r2SCAN gives Cu1 F6 Ga1 (No. 225) a cell volume per atom of 13.2 Å³ per atom.

HSE06+D3 gives Ge5 S1 Se4 (No. 63) a cell volume per atom of 24.8 Å³ per atom.